Calculated properties

Crystal, Case, Theory, Remark, Emission width at 0 K (electron capture at charge +1) [eV]
m-hafnia, "Ni incorporated on the Hf sublattice, net spin 1 μB at charge +1 and 2 μB at charge 0", HSE06, the same atoms are lower as another defect; the spin is unsure; such values missed their lab check, 0.59